Calculated properties

formula & space group & theory & volume [Å³ per atom] \\
\hline
Ga2AsSb & P3m1 & SevenNet-l3i5 (machine-learned potential) & 26.7 \\